With r2SCAN, we obtain for InNb2CS2 (space group R-3m) a heat of formation of -0.91 eV/atom. Calculations on the (010) face of ZnMgSbN₃ (space group Cmc2₁) with r2SCAN+rVV10 yield a VBM depth below vacuum of 4.03 eV. With RPBE, we obtain for Cu₂Mg₃ (space group P4₁32) a RPBE adsorption energy of H of -0.26 eV, a RPBE adsorption energy of O of -1.94 eV and a DFT-RPBE ΔΔE_ads(H − O) of 1.68 eV. With r2SCAN, we obtain for the (112) surface of TaW2Mo2 (space group P4/nmm) a γ_surf of 3.52 J/m².